crystal, symmetry, case, measured, method, remark, result
NiCu2Si, I-4m2, -, -, MACE-MPA-0 (machine-learned potential), -, average volume per atom 11 Å³/atom
cobalt iron selenide (CoFe2Se4), "C2/m, no. 12", "(0 1 0) facet, 3.5 Å thick layer", -, SevenNet-l3i5 (machine-learned potential), -, γ_surf 0.3 J m-2
YAlSi2, P-3m1, -, -, GGA-PBEsol, -, bulk modulus B0 87 GPa
manganese tin fluoride (Mn2SnF6), "P-31m, no. 162", "(11-20) facet, 8.3 Å thick layer", -, HSE, -, CBM depth below vacuum 2.0 eV
Hf3S3Se2Te, "R3, no. 146", "two-dimensional structure, 2L", -, LDA, doubtful, ionization potential 5.6 eV
Ba2NiPd3P8, P-4m2, -, -, GGA-PBEsol, -, average volume per atom 19 Å³/atom
calcium scandium copper selenide (CaScCuSe3), "P21/m, no. 11", "(0 0 1) facet, 16.9 Å thick layer", -, HISS, -, CBM depth below vacuum 4.1 eV
Ga5As3Sb2, "Cm, no. 8", -, "GaAs0.6Sb0.4 (alloy, F-43m): band gap = 0.95 eV (298 K, E0 transition; flash-evaporated films and bulk samples, optical measurement)", HSE, -, calculated maximum bandgap in the neighbourhood of the Fermi energy 0.639 eV; calculated E_LUMO − E_HOMO 0.639 eV
Ru5Pt3Al8, Pm-3m, -, -, LAK, doubtful, DOS near EF (about ±0.4 eV) 0.218 states/eV per atom
yttrium indium selenide (YInSe2), "R-3m, no. 166", "Hf replacing Y, on 1 of 7 sublattice sites", -, HSE, -, calculated maximum bandgap in the neighbourhood of the Fermi energy 0.990 eV; calculated E_LUMO − E_HOMO 0.000 eV; total spin magnetic moment of the cell 1 μB; maximum local spin moment 0.217 μB
TiWMn4 intermetallic, "F-43m, no. 216", "Zr replacing Ti, on 1 of 4 sublattice sites", -, BLYP, -, DOS near EF (about ±0.4 eV) 1.452 states/eV per atom
Cu2Ca4S5O, "C2/m, no. 12", -, -, MACE-MPA-0 (machine-learned potential), -, VRH shear modulus G 26.28 GPa; E_Hill 69.02 GPa; max. Γ phonon freq. (computed cell) 419.0 1/cm; VRH Poisson's ratio 0.313; longitudinal acoustic velocity (polycrystalline average) 5.456 km s⁻¹; polycrystalline transverse sound velocity 2.846 km s⁻¹
rhombohedral AlBiO3, -, "Ga replacing Bi, on 1 of 8 sublattice sites", -, r2SCAN-L, doubtful: it includes the strain energy of another functional's geometry, ΔE_sub 0.3 eV
TiNbMo4Ru2 intermetallic, "R-3m, no. 166", -, -, PET-OMAD-S (machine-learned potential), -, average volume per atom 15 Å³/atom
BaCrO4 (barium chromate), "I41/amd, no. 141", "(1 0 0) facet, 7.8 Å thick layer", bulk BaCrO4 (Pnma): band gap = 2.63 eV, GGA-PBEsol, -, calculated Eg (direct) 2.760 eV
strontium zirconium nitride (SrZrN2), "Imma, no. 74", -, -, MACE-MPA-0 (machine-learned potential), -, E_form -1.1 eV per atom